DFT results

formula & system & theory & Ni–N distance in the transition state, breaking bond [angstrom] & magnitude of the imaginary vibrational wavenumber at the saddle point, slab kept rigid [cm-1] & net Bader charge of the adsorbate at the transition state [e] & ZPE correction to the forward barrier [eV] \\
\hline
reaction Ni(iPr-dad)* → Ni* + iPr-dad* on Ni/Si-terminated NiSi(010) (axes b < a < c) & iPr-dad: 1,4-diisopropyl-1,4-diazabutadiene & rev-vdW-DF2 & 3.15 & 56 & -1.66 & -0.02 \\